DFT results

Pt2Bi3Te (P21, no. 4) by r2SCAN+rVV10 → density of states at the Fermi energy 0.43 per eV per atom
In5Al (Cm, no. 8) by r²SCAN → density of states at the Fermi energy 0.43 per eV per atom
HoMo6S8 (R-3, no. 148) by r²SCAN → density of states at the Fermi energy 0.37 per eV per atom
MnAu3Zn2 (P4/mmm) by r²SCAN → density of states at the Fermi energy 0.29 per eV per atom
Zr2CoPdCu2In2 (P-4m2) by r²SCAN → density of states at the Fermi energy 0.32 per eV per atom
Mg7Bi (Fm-3m, no. 225) by r²SCAN → density of states at the Fermi energy 0.37 per eV per atom
Hf4NiIr (I422, no. 97) by r²SCAN → density of states at the Fermi energy 1.24 per eV per atom
ZrPdIn (P-62m) by r²SCAN → density of states at the Fermi energy 0.44 per eV per atom